Computed values

compound, system, method, remark, result
amorphous InGaZnO4 (a-InGaZnO4), "Zn atom (bonded to 5 O; to 4 O without the defect; 3.19 Å from the defect) at an O vacancy holding one H (charge +1; as H on metal; the missing O was bonded to 1 In, 2 Ga and 1 Zn; nearest metals Zn at 2.0 Å, Ga at 2.2 Å, In at 2.3 Å, Zn at 3.3 Å and Ga at 3.4 Å)", r2SCAN meta-GGA, "not checked against measurements; a learned potential made the glass; includes a lasting rearrangement of the glass; without the cell's charged background, about 0.2 eV higher per unit of positive charge; with the core hole its sign may differ", "Zn 1s binding energy shift without final-state effects, relative to the Zn average in the defect-free film -0.18 eV; initial-state Zn 1s core-level shift (CLS) from the same atom's binding energy in the pristine structure -0.21 eV"
"hydroxylated monoclinic ZrO2(-111), with 4.5 bridging OH per nm²", "reaction O-H* + Mo(NMe2)4 → O-Mo(NMe2)3* + HNMe2 (Mo(NMe2)4 = tetrakis(dimethylamido)molybdenum), 1.33 nm² cell", ωB97M-V//r2SCAN+rVV10, r2SCAN+rVV10 missed its lab check on barriers; a lower path may exist; its electronic state is in doubt, saddle-point energy relative to the isolated reactants -1.08 eV